First-principles data

AlGaNa$_{2}$O$_{4}$ [#82]
functional: r²SCAN+D3(BJ)
mean electron effective mass: 0.40 m_e

F$_{6}$GaSnTl [#143]
functional: LDA
mean electron effective mass: 0.70 m_e

LiPbRhZr [#216]
functional: MS2
mean electron effective mass: 2.42 m_e

PbSn2ZnSeS3 [Cm]
functional: PBEsol
mean electron effective mass: 0.25 m_e

AlKSi [#187]
functional: r2SCAN
mean electron effective mass: 0.32 m_e

CuKS [#63]
functional: N12
mean electron effective mass: 0.60 m_e

CuOTeY [#129]
functional: LDA+U
mean electron effective mass: 0.97 m_e

RbRhTe$_{2}$ [#164]
functional: r2SCAN
mean electron effective mass: 0.28 m_e

Ge$_{5}$S$_{2}$Se$_{2}$Te [#160]
functional: r2SCAN
remark: doubtful: it relaxed to a cell whose proportions differ from the given one's by over 8%
mean electron effective mass: 0.26 m_e

F$_{3}$Li$_{2}$Rb [#71]
functional: mBEEF
mean electron effective mass: 0.61 m_e

Be$_{4}$MgS$_{2}$Se$_{3}$ [#160]
functional: PBEsol
mean electron effective mass: 0.38 m_e

BiGaO$_{6}$W [#149]
functional: HLE17
mean electron effective mass: 0.87 m_e

Cs$_{3}$In$_{2}$LaS$_{6}$ [#8]
functional: PBEsol
mean electron effective mass: 0.30 m_e

Ag3HfF7 [Cm]
functional: r²SCAN+D3(BJ)+SOC
mean electron effective mass: 0.65 m_e

AlB4P4Sb [I-4]
functional: r2SCAN
mean electron effective mass: 0.33 m_e

Al$_{2}$Ga$_{5}$InP$_{8}$ [#160]
functional: r2SCAN
mean electron effective mass: 0.33 m_e

LiNbPtZn [#216]
functional: WC
mean electron effective mass: 0.20 m_e

ClCuO$_{2}$Sr$_{2}$ [#166]
functional: PBEsol
mean electron effective mass: 0.63 m_e

Hg2Be4S3Se3 [P3m1]
functional: PBEsol
mean electron effective mass: 0.20 m_e

NbO$_{10}$P$_{2}$Ta [#38]
functional: N12
mean electron effective mass: 2.06 m_e

Ga$_{2}$MgN$_{4}$Sn [#25]
functional: HISS
mean electron effective mass: 0.22 m_e

Na3InP2 [Ibam]
functional: PBEsol
mean electron effective mass: 0.11 m_e

Cu$_{2}$InLaO$_{4}$ [#164]
functional: HISS+SOC
mean electron effective mass: 0.50 m_e

Cs2Rb6TeSe3 [Fmm2]
functional: N12
mean electron effective mass: 0.32 m_e